Calculated properties

Calculations on an O atom (bonded to 4 Zn; 2.69 Å from the defect) at interstitial H (charge -1; as H on metal; nearest metals Zn at 1.7 Å, Ga at 1.8 Å, Zn at 2.6 Å, Ga at 2.7 Å and Zn at 2.7 Å) in amorphous Ga-Zn oxide (Ga:Zn = 1:1) with r2SCAN (remark: not checked against measurements; a learned potential made the glass; usually not the lowest form at this charge; without the cell's charged background, about 0.2 eV higher per unit of positive charge; with the core hole its sign may differ) yield an initial-state oxygen 1s core-electron binding energy minus its mean value in the film without defects of -0.63 eV and an initial-state O 1s core-level shift (CLS) from the same atom's binding energy in the pristine structure of -0.06 eV.

With PBEsol, we obtain for the band of the symmetric Si-Cl stretch of Cl bonded to Si (mixed with the skeletal bend at Si bonded to two Cl, O and Si; the 3rd highest in wavenumber of 3 such; one mode per cell) at the reacting site before the step O-Si(SiCl3)Cl2* + H2O → O-Si(SiCl3)Cl(OH)* + HCl (earlier: Si2Cl6 binds at O-H and loses Cl as HCl; SiCl3 = trichlorosilyl) on amorphous InGaZnO4 surface with 6.9 OH groups per nm² (computational cell 1.2 nm² in area) (remark: one small patch, and a learned potential made the glass) a mean bond distance of the stretching bonds of 2.060 angstrom.

Calculations on a nearest-neighbor Ti_Si–F_i pair in 4H-silicon carbide (4H polytype, charge 0, spin 1/2, on the quasi-cubic site of Si, about Cs symmetry, nucleus: C with 4 Si at 1.88 to 1.90 Å, 5.05 Å from the atom with the most spin) with HSE06 (remark: this charge is never the stable one) yield a ¹³C Fermi contact term a of 11.5 MHz, a ¹³C anisotropic hyperfine parameter b (A∥ = a + 2b) of 0.87 MHz, a Voronoi spin population of the atom of 0.009 electrons, an integrated s spin density inside the atomic PAW sphere of 0.002 electrons and a PAW-sphere p spin population of the atom of 0.004 electrons.

With r2SCAN with semicore states, we obtain for an O atom (bonded to 1 In and 2 Ga at 1.80 to 2.16 Å) in indium gallium oxide (amorphous, 2 In per 1 Ga) (pristine structure from quench run 5) (remark: such values missed their lab check; a learned potential made the glass) a C_Q(¹⁷O) of 5.27 MHz.

Calculations on gaseous Mg(NEtMe)2 (name: bis(ethylmethylamido)magnesium) with binary-encounter-Bethe (BEB) theory on G0W0 levels//ωB97X-D3(BJ) (remark: not checked against measurements) yield a 8 eV total electron ionisation (EI) cross-section of 0.214 Å², a 10 eV total electron ionisation (EI) cross-section of 1.15 Å², a 12 eV total electron ionisation (EI) cross-section of 2.27 Å², a 15 eV total electron ionisation (EI) cross-section of 4.96 Å², a 20 eV total electron ionisation (EI) cross-section of 10.8 Å² and a 30 eV total electron ionisation (EI) cross-section of 19.1 Å².

Calculations on Rh_Hf in ordered Hf0.5Zr0.5O2 [Pc, monoclinic] (polar orthorhombic phase, Hf and Zr in alternate (001) planes, charge +1, spin 1, about C1 symmetry, nucleus: O with 1 Rh at 1.80 Å, 1 Hf at 2.48 Å and 1 Zr at 2.51 Å, 1.8 Å from the atom with the most spin) with PBEsol on HSE06 geometries yield a ¹⁷O isotropic hyperfine coupling constant of -10.9 MHz, a ¹⁷O dipolar hyperfine coupling T (A∥ = a_iso + 2T) of 21.3 MHz, an e²qQ/h for ¹⁷O of 1.88 MHz and a Voronoi spin population of the atom of 0.555 electrons.

Calculations on an ordered monolayer of the thiol C4H10S (R-SH → RS* + H*, R = butyl, H* on a surface anion) on bare m-ZrO2(001) surface with r2SCAN+rVV10 on rev-vdW-DF2 geometries (remark: not checked against measurements; the surface may rebuild to a lower form; a small difference, which magnifies errors) yield a grafting energy per additional molecule between grafting densities of 2.48 and 3.73 nm⁻² (negative = favourable) of -1.6 eV.

With r2SCAN, we obtain for an H atom (neighbours Ga at 1.56 Å (which has 3 O); nearest O at 2.73 and 2.87 Å) at an O vacancy holding one H (charge 0; as H on metal; the missing O was bonded to 1 In and 2 Ga; nearest metals Ga at 1.8 Å, Ga at 2.3 Å, Ga at 3.1 Å, In at 3.4 Å and Ga at 3.5 Å) in amorphous InGaZnO_x (In/Ga/Zn molar ratio 1/2/1) (remark: not checked against measurements; a learned potential made the glass; this form is never the stable one in HSE06) a Fermi contact term of the ¹H hyperfine interaction of 13.4 MHz, a ¹H A-tensor principal value (smallest by absolute value) of 10.9 MHz, a middle eigenvalue of the ¹H hyperfine matrix (ordered by magnitude) of 11.2 MHz and a ¹H hyperfine coupling tensor principal component (largest in magnitude) of 18.1 MHz.